{"formula": "gaseous MoBr3⁺", "case": "triplet, cation of: molybdenum tribromide", "xc": "ωB97X-D3(BJ)", "shortest Mo–Br bond length (central atom to ligand) [Å]": 2.289, "center-to-ligand d_max(Mo–Br) [Å]": 2.307, "min ∠Br-Mo-Br [degrees]": 115, "maximum Br-Mo-Br angle [degrees]": 129}